Computed values

Task: estimate the r²SCAN result for a silicon vacancy close to the interface between a SiO2 overlayer and 4H-SiC(1-100) (4H-SiC side of interface 1, depth 3.7 Å, site with 4 C neighbors) (remark: one site in one model; shallow levels aren't counted; the defect moves or rebonds away from this site).
Answer: stable charge with the Fermi level at the VBM of 4H-SiC 2 e and stable charge with the Fermi level at the CBM of 4H-SiC -3 e